Calculated properties

Within r2SCAN+rVV10, the band of the O-H stretch of weakly hydrogen-bonded OH bonded to Si (the lower in wavenumber of 2 such; one mode per cell) at the reacting site before the step O-H* + InMe3 → O-InMe2* + CH4 on α-cristobalite SiO2(101) with 4.9 single silanols per nm² (1.6 nm² cell) (remark: not checked against measurements) is found to have an out-of-plane IR intensity per cell of 18 km/mol.
The band of the O-H stretch of OH bonded to Ga (one mode per cell) at the reacting site before the step O-H* + Si(OEt)4 → O-Si(OEt)3* + EtOH on amorphous InGaZnO$_{4}$ surface model (OH coverage = 6.9 nm⁻²) (computational cell 1.2 nm² in area) was studied in r2SCAN+rVV10 (remark: not checked against measurements; one small patch, and a learned potential made the glass), where its out-of-plane IR intensity per cell equals 8.6 km/mol.
Within DFT (PBEsol), the band of the P-H stretch of PH2 bonded to Ge (2 modes per cell) at the reacting site after the step PH3(g) → PH2* + H* (at two bonded surface atoms (bare Ge and bare Ge)) on otherwise H-covered Si(110) (1.3 nm² cell) (remark: not checked against measurements; the product may have lower forms; rough, from few k-points) is found to have an I$_{IR}$ per cell (in-plane, x + y) of 28 km/mol.
The band of the C-C stretch of CH3 bonded to C (mixed with the bend of CH bonded to two C and O; rock of CH3 bonded to C; the higher in wavenumber of 2 such; one mode per cell) at the reacting site after the step AlMe2(OiPr) → AlMe(OiPr)* + Me* on pristine Mo(110) slab (computational cell 1.1 nm² in area) was studied in DFT (PBEsol) (remark: not checked against measurements; the product may have lower forms), where its out-of-plane IR intensity per cell equals 0.0 km/mol.
The band of the bend of OH bonded to two Hf (the lower in wavenumber of 2 such; 2 modes per cell) at the reacting site after the step O-H* + MoOCl4 → O-MoOCl3* + HCl on hydroxylated m-HfO$_{2}$(-111) with 2.3 terminal and 2.3 bridging OH groups per nm² (computational cell 1.3 nm² in area) was studied in rev-vdW-DF2 (remark: not checked against measurements; other bonds also changed, which the equation doesn't show; the product may have lower forms; less sure, as it couples to atoms that were held), where its out-of-plane IR intensity per cell equals 16 km/mol.
The band of the umbrella of CH3 bonded to N (4 modes per cell) at the reacting site after the step Hf(NEtMe)4 → Hf(NEtMe)3* + NEtMe* on clean (100) face of germanium with p(2×2)-ordered buckled dimers (computational cell 1.3 nm² in area) was studied in r2SCAN+rVV10 (remark: not checked against measurements; the product may have lower forms), where its out-of-plane IR intensity per cell equals 5.4 km/mol.
Within r2SCAN+rVV10, the band of the rock of CH3 bonded to Si (the highest in wavenumber of 3 such; one mode per cell) at the reacting site after the step SiMe3(NMe2) → SiMe3* + NMe2* on clean (0001) surface of the β polymorph of Si$_{3}$N$_{4}$ (computational cell 1.5 nm² in area) (remark: not checked against measurements; the product may have lower forms) is found to have an out-of-plane IR intensity per cell of 30 km/mol.
The band of the antisymmetric Al-N stretch of N bonded to three Al and Hf (mixed with the Hf-N stretch of N bonded to three Al and Hf; the highest in wavenumber of 3 such; one mode per cell) at the reacting site after the step Hf(NMe2)4 → Hf(NMe2)3* + NMe2* on bare AlN(10-10) (0.9 nm² cell) was studied in HSE06-D3(BJ) (remark: not checked against measurements; this method's intensities are noisy here, and weak ones by twofold or more; the product may have lower forms), where its out-of-plane IR intensity per cell equals 49 km/mol.
The band of the umbrella of CH3 bonded to Si (3 modes per cell) at the reacting site after the step SiMe3(NMe2) → SiMe3* + NMe2* on pristine Au(111) slab (computational cell 1.2 nm² in area) was studied in DFT (PBEsol) (remark: not checked against measurements; the real surface's full reconstruction is left out; the product may have lower forms), where its out-of-plane IR intensity per cell equals 1.8 km/mol.
Within r2SCAN+rVV10, the band of the Ru-C stretch of C bonded to O and Ru (2 modes per cell) at the reacting site after the step W(CO)5* → W(CO)4* + CO* (earlier: W(CO)6 dissociates at its bond to CO) on pristine Ru(0001) slab (computational cell 1.0 nm² in area) (remark: not checked against measurements; the product may have lower forms) is found to have an out-of-plane IR intensity per cell of 3.1 km/mol.
The band of the antisymmetric Mo-O stretch of O bonded to two Al and Mo (mixed with the skeletal bend at Al bonded to six O; one mode per cell) at the reacting site before the step O-H* + (O)2MoF4* → (O)3MoF3* + HF (earlier: MoF6 binds at O-H and loses F as HF, then the grafted group loses F as HF to another O-H) on hydroxylated α-Al$_{2}$O$_{3}$(0001) surface with 15.3 bridging OH groups per nm² (computational cell 1.4 nm² in area) was studied in DFT (PBEsol) (remark: not checked against measurements; less sure, as it couples to atoms that were held), where its out-of-plane IR intensity per cell equals 23 km/mol.
Within DFT (PBEsol), the band of the Hf-O stretch of O bonded to Hf and three Zr (mixed with the Zr-O stretch of O bonded to Hf and three Zr; Zr-O stretch of O bonded to Hf and Zr; one mode per cell) at the reacting site before the step O-HfCl3* + H2O → O-HfCl2(OH)* + HCl (earlier: HfCl4 binds at O-H and loses Cl as HCl) on hydroxylated m-ZrO$_{2}$(-111) surface at a bridging OH coverage of 4.5 nm⁻² (computational cell 1.3 nm² in area) (remark: not checked against measurements; less sure, as it couples to atoms that were held; rough, from few k-points) is found to have an I$_{IR}$ per cell (in-plane, x + y) of 200 km/mol.
The band of the antisymmetric C-H stretch of CH3 bonded to Al (2 modes per cell) at the reacting site after the step SiMe3* → SiMe2* + Me* (earlier: SiMe3(NMe2) dissociates at its bond to NMe2) on pristine Al(111) slab (computational cell 1.1 nm² in area) was studied in rev-vdW-DF2 (remark: not checked against measurements; the product may have lower forms), where its out-of-plane IR intensity per cell equals 0.0 km/mol.
The band of the less bonded S-H stretch of hydrogen-bonded SH2 bonded to Zn (the higher in wavenumber of 2 such; one mode per cell) at the reacting site after the step S-H* + SiMe3(NMe2) → S-SiMe3* + HNMe2 on one-third dissociated H$_{2}$S monolayer on zinc-blende ZnS(110) (one molecule per surface Zn, fragments SH and H) (computational cell 1.2 nm² in area) was studied in rev-vdW-DF2 (remark: not checked against measurements; the product may have lower forms), where its out-of-plane IR intensity per cell equals 7.2 km/mol.